[rev-vdW-DF2] CaPdRhGeP (space group C2) (remark: doubtful: it includes the strain energy of another functional's geometry): energy of mixing ΔE_mix (reference states: CaRh2GeP and CaPd2GeP, both in space group I4mm) = 38.68 meV atom⁻¹